Calculated properties

single Mo adatom at an Si-substituted close-packed step of Mo(110), with every second edge atom replaced by Si | transition-state theory on PBEsol with r²SCAN+rVV10's prefactor (remark: the same calculation in r2SCAN+rVV10 missed its lab check on barriers; the adatom is metastable, as it's lower once it enters or rearranges the surface; the added element's arrangement is assumed) | jump rate per path parallel to the step at its foot, 25 °C: 4.2 s⁻¹ | jump rate per path parallel to the step at its foot, 100 °C: 1000 s⁻¹ | jump rate per path parallel to the step at its foot, 250 °C: 510000 s⁻¹ | jump rate per path parallel to the step at its foot, 400 °C: 1.6e+07 s⁻¹